Compound; Symmetry; Case; Theory; Calculated smallest valence-to-conduction band gap at the same k-point [eV]; lab value
wurtzite cadmium(II) oxide (10-10) surface; P6₃mc; film thickness 9.4 Å; DFT (PBEsol); 0.364; bulk CdO (Fm-3m): smallest direct gap = 2.28 eV